First-principles data

crystal  symmetry  system  method  q<sub>Bader</sub>(Au) [e]  local magnetic moment on Au [Bohr magnetons]  V<sub>rel</sub> [Å3]  minimum Au-N distance [angstrom]  minimum Au-V distance [angstrom]
VN  P-6m2  added Au atom, having taken the site of one V, which it pushed off  DFT-r2SCAN  0.12  0  26.3  2.00  2.22